{"compound": "BaSnHfZrO6", "space_group": "Fmm2", "method": "revPBE", "remark": "doubtful: it includes the strain energy of another functional's geometry", "energy of mixing from BaSnZr2O6 and BaSnHf2O6 in the Pmm2 structure [meV/atom]": 0.349}